DFT results

crystal; symmetry; case; method; remark; result
ZrSi2; Cmcm; dissolved Li, rich limits set by the pure elements or spontaneous vacancies, ignoring other compounds; r2SCAN; this method missed its lab check; "activation energy for Si-vacancy-mediated diffusion at equilibrium under Zr-rich conditions, referenced to the most stable site 1.44 eV; activation energy for Si-vacancy-mediated diffusion at equilibrium under Si-rich conditions, referenced to the most stable site 2.23 eV"
NiSi; Pnma; dissolved Be, rich limits set by the pure elements or spontaneous vacancies, ignoring other compounds; r2SCAN; this method missed its lab check; "activation energy for Si-vacancy-mediated diffusion at equilibrium under Ni-rich conditions, referenced to the most stable site 1.75 eV; activation energy for Si-vacancy-mediated diffusion at equilibrium under Si-rich conditions, referenced to the most stable site 2.69 eV"
RhSi; Pnma; dissolved K, rich limits set by the pure elements or spontaneous vacancies, ignoring other compounds; RPBE on r2SCAN geometries; "the same calculation in r2SCAN missed its lab check; this route is in doubt"; "activation energy for Si-vacancy-mediated diffusion at equilibrium under Rh-rich conditions, referenced to the most stable site 1.70 eV; activation energy for Si-vacancy-mediated diffusion at equilibrium under Si-rich conditions, referenced to the most stable site 4.50 eV"